First-principles data

HSE06+D3(BJ) gives a neutral S monovacancy (site 1 of 10) in trigonal TiSn₃NbS₁₀ [P3m1] (supercell size: 45 atoms) a D(E) averaged from about 0.4 eV below to about 0.4 eV above EF of 0.162 states/eV per atom.

r2SCAN meta-GGA predicts that Si substituting for Co in B2 CoFe [Pm-3m] (1 in 16) has a D(E) averaged from about 0.4 eV below to about 0.4 eV above EF of 0.499 states/eV per atom, a spin polarization ratio near the Fermi energy of -47.55 %, a total spin magnetic moment of the cell of 74.7 Bohr magnetons and a largest atomic spin magnetic moment of 3.080 Bohr magnetons.

HISS gives substitutional Ge on the Ga site (9-fold site) in orthorhombic CaCo₂Ga₃ [Cmcm] (site fraction 1/12) a D(E) averaged from about 0.4 eV below to about 0.4 eV above EF of 0.336 states/eV per atom.

DFT (PBEsol) gives a neutral Au-on-Ge antisite in SrAu3Ge [C2/m] (30-atom cell) a D(E) averaged from about 0.4 eV below to about 0.4 eV above EF of 0.356 states/eV per atom.

rVV10 predicts that a neutral H interstitial in TiSn2PtS8 [P2/m] (24-atom cell) has a D(E) averaged from about 0.4 eV below to about 0.4 eV above EF of 0.153 states/eV per atom.

r2SCAN meta-GGA gives orthorhombic Rh₃Zn₂Al [Cmmm] a D(E) averaged from about 0.4 eV below to about 0.4 eV above EF of 0.373 states/eV per atom.

r2SCAN meta-GGA gives substitutional Zr on the Ta site (next to 4 Mo and 10 Ta) in rhombohedral Ta₅Mo₂ [R3̄m] (20% Zr substitution) a D(E) averaged from about 0.4 eV below to about 0.4 eV above EF of 0.956 states/eV per atom.

HSE06 hybrid DFT gives Fe substituting for Co in Mg4Co [C2/c] (1 in 6) a D(E) averaged from about 0.4 eV below to about 0.4 eV above EF of 0.330 states/eV per atom, a spin polarization ratio near the Fermi energy of -11.66 %, a total spin magnetic moment of the cell of 9.928 Bohr magnetons and a largest atomic spin magnetic moment of 2.781 Bohr magnetons.

HSE03 gives a neutral N monovacancy (site 1 of 3) in trigonal HfTa₅N₆ [P3̄m1] (supercell size: 48 atoms) a D(E) averaged from about 0.4 eV below to about 0.4 eV above EF of 0.271 states/eV per atom.

HSE06+D3(BJ) gives Hf3ZrS5Te3 [P3m1] a D(E) averaged from about 0.4 eV below to about 0.4 eV above EF of 0.145 states/eV per atom.

r²SCAN+SOC gives substitutional Sb on the As site in trigonal Sc₃AsS₂ [P3̄m1] (site fraction 1/4) a D(E) averaged from about 0.4 eV below to about 0.4 eV above EF of 0.442 states/eV per atom.

optPBE-vdW gives triclinic ZrSnSSe₃ [P1] a D(E) averaged from about 0.4 eV below to about 0.4 eV above EF of 0.321 states/eV per atom.